Computed values

According to DFT-PBEsol, MnPtNi6 [Fm-3m, #225] (biaxially strained by +2.4% in the (111) plane, cell otherwise fixed) has a mean distance to the nearest neighbour of 2.540 Å, a shortest distance from Pt to its first shell of neighbours of 2.540 Å and a longest distance from Pt to its first shell of neighbours of 2.580 Å.